{"formula": "TaWS₂Se₂", "sg": "Pm", "xc": "rev-vdW-DF2", "density of states within about 0.4 eV of the Fermi level [states/eV per atom]": 0.361}
{"formula": "TiRuPtZn", "sg": "I4̄m2", "case": "in the unit cell of TiCoPtZn", "xc": "DFT (PBEsol)", "density of states within about 0.4 eV of the Fermi level [states/eV per atom]": 0.185}
{"formula": "HfCo₄Ge₆", "sg": "I4̄2m", "xc": "rVV10", "remark": "doubtful: the average over energy may be far from the value at the Fermi level itself, and can even change the other way", "density of states within about 0.4 eV of the Fermi level [states/eV per atom]": 0.519}
{"formula": "PtPdSb₄", "sg": "P4/mmm", "xc": "DFT (PBEsol)", "density of states within about 0.4 eV of the Fermi level [states/eV per atom]": 0.325}
{"formula": "TiPt₉Cu₂", "sg": "I4/mmm", "case": "I4/mmm configuration, 56% heteroatomic pairs", "xc": "BEEF-vdW", "density of states within about 0.4 eV of the Fermi level [states/eV per atom]": 0.879}
{"formula": "ordered Ba₀.₅Sr₀.₅Ga", "sg": "P1̄", "case": "P1̄ configuration, 67% heteroatomic pairs", "xc": "DFT (r2SCAN)", "remark": "doubtful: the cells may differ in a second way, such as a distortion that only some of them made, so their differences needn't come from the stated change", "density of states within about 0.4 eV of the Fermi level [states/eV per atom]": 0.640, "energy relative to the Cmcm order [meV/atom]": -1.222}
{"formula": "Ni₁₂AlSb₃", "sg": "P4/mmm", "case": "in the unit cell of Ni₁₂AlAs₃", "xc": "MS-PBEl", "density of states within about 0.4 eV of the Fermi level [states/eV per atom]": 0.617}
{"formula": "NiPtSi4", "sg": "P21212", "xc": "DFT (PBEsol)", "density of states within about 0.4 eV of the Fermi level [states/eV per atom]": 0.343, "shear modulus (Hill average) [GPa]": 65.57, "Young's modulus (Hill average) [GPa]": 172.7, "Poisson's ratio (Hill average)": 0.317, "longitudinal speed of sound in a polycrystal [km/s]": 5.941, "transverse speed of sound in a polycrystal [km/s]": 3.076}
{"formula": "TiSn₂NbTe₈", "sg": "P3m1", "xc": "BEEF-vdW", "density of states within about 0.4 eV of the Fermi level [states/eV per atom]": 0.654}
{"formula": "C10Br22", "sg": "P-1", "xc": "HSE06+D3(BJ)", "density of states within about 0.4 eV of the Fermi level [states/eV per atom]": 0.155}
{"formula": "Hf₃Zr₂CrN₆", "sg": "P2/m", "xc": "DFT (r2SCAN)", "density of states within about 0.4 eV of the Fermi level [states/eV per atom]": 0.304, "spin polarisation near the Fermi level [%]": -2.98, "largest spin moment on one atom [μB]": 2.451}
{"formula": "Co₅NiSi₆", "sg": "C2/m", "xc": "DFT (r2SCAN)", "density of states within about 0.4 eV of the Fermi level [states/eV per atom]": 0.397, "spin polarisation near the Fermi level [%]": -36.76, "largest spin moment on one atom [μB]": 0.960}
{"formula": "PdAg₃Au₃In₅", "sg": "P3m1", "xc": "SG4", "density of states within about 0.4 eV of the Fermi level [states/eV per atom]": 0.394}
{"formula": "NbPt4Se8Te2", "sg": "P3m1", "xc": "optB88-vdW", "density of states within about 0.4 eV of the Fermi level [states/eV per atom]": 0.328}
{"formula": "IrIn₂BiO₈", "sg": "Cmmm", "case": "biaxially strained by -0.8% in the (001) plane", "xc": "DFT (PBEsol)", "density of states within about 0.4 eV of the Fermi level [states/eV per atom]": 0.284, "spin polarisation near the Fermi level [%]": 12.00, "largest spin moment on one atom [μB]": 0.786, "energy relative to the unstrained cell [meV/atom]": 1.541, "mean in-plane stress, positive in tension [GPa]": -2.100}
{"formula": "TaAg₂Al₂Ge", "sg": "I4/mmm", "case": "in the unit cell of TaNi₂Al₂Ge", "xc": "hybrid DFT (HSE06)", "density of states within about 0.4 eV of the Fermi level [states/eV per atom]": 0.379}